DFT results

Compound  Case  Method  Energy of the S = 0 state relative to the S = 1 state [kJ/mol]
gaseous Ni(hfac)2(MeCN)2  from the crystal with space group Cmce, 2 formula units per primitive cell  r2SCAN on an unrelaxed geometry taken from a crystal  178